Calculated properties

tetragonal Cu2YGe2 [I4/mmm, No. 139] by r2SCAN => maximum phonon wavenumber 274 cm⁻¹, average phonon wavenumber 157 cm⁻¹, Θ_D from the first moment of the phonon DOS 301 K, maximum phonon gap width Δω_max 30 cm⁻¹, ZPVE 29.2 meV atom⁻¹, isochoric specific heat capacity (298 K) 0.327 kJ/(kg K)
In2O3 [Pbcn] by r2SCAN => maximum phonon wavenumber 620 cm⁻¹, average phonon wavenumber 324 cm⁻¹, Θ_D from the first moment of the phonon DOS 622 K, maximum phonon gap width Δω_max 0 cm⁻¹, ZPVE 60.3 meV atom⁻¹, isochoric specific heat capacity (298 K) 0.358 kJ/(kg K)
monoclinic niobium tetrabromide [C2/m, No. 12] by r2SCAN+rVV10 => maximum phonon wavenumber 323 cm⁻¹, highest long-wavelength LO phonon frequency ω_LO 323 cm⁻¹, average phonon wavenumber 136 cm⁻¹, Θ_D from the first moment of the phonon DOS 261 K, maximum phonon gap width Δω_max 9 cm⁻¹, ZPVE 25.3 meV atom⁻¹
rhombohedral GdTlSe2 [R-3m, No. 166] by r2SCAN+rVV10 => maximum phonon wavenumber 195 cm⁻¹, highest long-wavelength LO phonon frequency ω_LO 188 cm⁻¹, average phonon wavenumber 100 cm⁻¹, Θ_D from the first moment of the phonon DOS 192 K, maximum phonon gap width Δω_max 0 cm⁻¹, ZPVE 18.6 meV atom⁻¹
cubic RhPTe [P213, No. 198] by r2SCAN => maximum phonon wavenumber 380 cm⁻¹, highest long-wavelength LO phonon frequency ω_LO 376 cm⁻¹, average phonon wavenumber 223 cm⁻¹, Θ_D from the first moment of the phonon DOS 427 K, maximum phonon gap width Δω_max 74 cm⁻¹, ZPVE 41.4 meV atom⁻¹
rhombohedral ordered GeSe0.5S0.5 [R3m, No. 160] by r2SCAN+rVV10 => maximum phonon wavenumber 355 cm⁻¹, highest long-wavelength LO phonon frequency ω_LO 355 cm⁻¹, average phonon wavenumber 157 cm⁻¹, Θ_D from the first moment of the phonon DOS 302 K, maximum phonon gap width Δω_max 58 cm⁻¹, ZPVE 29.2 meV atom⁻¹
cubic Cr4AlAuS8 [F-43m, No. 216] by r2SCAN => maximum phonon wavenumber 427 cm⁻¹, highest long-wavelength LO phonon frequency ω_LO 419 cm⁻¹, average phonon wavenumber 252 cm⁻¹, Θ_D from the first moment of the phonon DOS 483 K, maximum phonon gap width Δω_max 13 cm⁻¹, ZPVE 46.8 meV atom⁻¹
perovskite IrSrO3 by r2SCAN (remark: may be too low, without LO-TO splitting) => maximum phonon wavenumber 618 cm⁻¹